Calculated properties

Formula; Case; Method; Remark; Result
Ru(CO)₂* → Ru(CO)* + CO* on Ru(10-11); -; optB88-vdW//rev-vdW-DF2; this method puts whole depositions too far uphill; energy change of the surface reaction, each species adsorbed on its own -0.06 eV
amorphous SiO₂ slab with 4.1 Si-bound CH₃ groups per nm² of surface; etch step (*O)3Si(CH3) + HF(g) + NH3(g) → (*O)3SiF + CH4(g) + NH3(g) (HF replacing CH3, with NH3 as the proton's relay), Si site, reactant r(Si-O) = 1.61, 1.64, 1.66 Å and r(Si-C) = 1.84 Å, rupture of the 1.84 Å bond, A_cell = 1.45 nm²; HSE06-D3(BJ)//r²SCAN+rVV10 with a CCSD(T) cluster correction; "not checked against measurements; may include the release of crowding strain; one patch of a glass that a learned potential made; one site of one small amorphous model"; "E(separated products) − E(separated reactants) -1.67 eV; final-state energy relative to the separated reactants (products still adsorbed) -1.98 eV; energy required to desorb both gaseous products 0.31 eV"
surface reaction ZnF(ads) + H(ads) → Zn(ads) + HF(ads) on Ir(111); -; rev-vdW-DF2; this method puts whole depositions too far uphill; energy change of the surface reaction, each species adsorbed on its own 0.82 eV
the reaction SiCl3* → SiCl2* + Cl* on Rh(211); -; RPBE//rev-vdW-DF2; not checked against measurements; energy change of the surface reaction, each species adsorbed on its own -1.24 eV
splitting of chemisorbed CH₃CH(CH₃)NCCH₃ into adsorbed CH₃C(CH₃)NCCH₃ and a hydrogen adatom on Al-terminated θ-CuAl₂(001); -; rev-vdW-DF2; not checked against measurements; energy change of the surface reaction, each species adsorbed on its own 0.41 eV
clean Cu(111); reaction Si2Cl6 → Si(SiCl3)Cl2* + Cl*, lateral cell area: 0.88 nm²; rev-vdW-DF2//r²SCAN+rVV10; not checked against measurements; adsorbed-product state energy with respect to the isolated reactants (with annealing of the surface) -1.45 eV
the reaction cyclo[C(CH2CH3)CH2CH2CH2CH]* → cyclo[C(CH2CH3)CH2CH2CHCH]* + H* on Si-terminated IrSi(011) (axes b < a < c); -; optB88-vdW//rev-vdW-DF2; not checked against measurements; energy change of the surface reaction, each species adsorbed on its own -0.08 eV
the reaction Co(EtCp)* + H* → Co* + EtCpH* on Co(0001); EtCpH: 1-ethylcyclopentadiene; optB88-vdW//rev-vdW-DF2; this method puts whole depositions too far uphill; energy change of the surface reaction, each species adsorbed on its own 0.90 eV
OSG (SiCOH) with a Si-CH₂-Si to Si-O-Si ratio of 1:3 (Si₃₂C₁₆O₄₈H₃₂ cell); reaction Si-O + H2O → Si-OH + H-O of one molecule with one Si-O bond, scission of a representative 1.63 Å bond, with 2 O and 2 C around the attacked silicon and 2 Si subtending 145° at the leaving oxygen; PBE0-D3(BJ) on r²SCAN+rVV10 geometries; "the same calculation in r2SCAN+rVV10 missed its lab check on reaction energies; the glass is a bond-switching model"; reaction energy ΔE referenced to the isolated molecule and the bare glass, negative if favorable 0.88 eV
formation of Al(N(CH₃)₂)* and one I adatom from Al(N(CH₃)₂)I* on the Al-terminated (110) surface of γ-phase TiAl; -; RPBE//rev-vdW-DF2; this method puts whole depositions too far uphill; energy change of the surface reaction, each species adsorbed on its own 0.73 eV
*NH₂ + *O → *NH + *OH on the mixed Al/Ni-terminated NiAl(110) surface; -; rev-vdW-DF2; not checked against measurements; energy change of the surface reaction, each species adsorbed on its own 0.20 eV
a-Si₃N₄ slab terminated by NH₂ (4.3 nm⁻²) and NH (4.3 nm⁻²); reaction NH2* + ethanedithiol → C2H5S2* + NH3 (ethanedithiol = 1,2-ethanedithiol), lateral cell area: 1.16 nm²; HSE06-D3(BJ)//r²SCAN+rVV10; "not checked against measurements; its edge-sharing tetrahedra may be unusually reactive; one patch of a glass that a learned potential made; the gaseous product is hardly bound there; the slab has a lower form"; E(adsorbed products) − E(separated reactants) -0.06 eV